- HfO₂ [Pca2₁, no. 29], Lu-on-Hf substitution, charge +1, spin 1, about C1 symmetry, nucleus: O with 3 Hf at 2.13 to 2.27 Å and 1 O at 2.35 Å, 4.41 Å from the atom with the most spin: hybrid DFT (HSE06) (remark: a lower, rearranged state exists; the electron may be partly the host's own) net p spin on the atom (in its PAW sphere) 0.467 electrons
- wurtzite GaN [P63mc], In on Ga's site next to Li on Ga's site, charge -1, spin 1/2, about Cs symmetry, nucleus: N with 4 Ga at 1.95 to 1.96 Å, 2.98 Å from the atom with the most spin, mean of 2 alike: hybrid DFT (HSE06) net p spin on the atom (in its PAW sphere) 0.033 electrons
- wurtzite AlN [P63mc], O on N's site next to Si on Al's site, charge +1, spin 1/2, about Cs symmetry, nucleus: O with 3 Al at 1.82 Å, part of the defect, 2.6 Å from the atom with the most spin: hybrid DFT (HSE06) (remark: this charge is never the stable one) net p spin on the atom (in its PAW sphere) 0.092 electrons
- baddeleyite (ZrO₂), Nb-on-Zr substitution, charge -1, spin 1, about C1 symmetry, nucleus: O with 3 Zr at 2.14 to 2.22 Å and 1 Nb at 2.27 Å, 2.27 Å from the atom with the most spin: hybrid DFT (HSE06) net p spin on the atom (in its PAW sphere) 0.004 electrons
- alpha-Al2O3 [R-3c], Zn on Al's site next to Zr on Al's site, charge +1, spin 1/2, about C1 symmetry, nucleus: O with 3 Al at 1.86 to 2.02 Å, with the most spin: hybrid DFT (HSE06) net p spin on the atom (in its PAW sphere) 0.566 electrons
- alpha-quartz SiO₂ [P3₂21, no. 154], pair made of an Al-on-Si substitution and a Li interstitial defect, charge +1, spin 1/2, about C1 symmetry, nucleus: O with 2 Si at 1.59 to 1.64 Å, 2.58 Å from the atom with the most spin: hybrid DFT (HSE06) (remark: HSE06, which gave the structure, may spread the hole too far) net p spin on the atom (in its PAW sphere) 0.039 electrons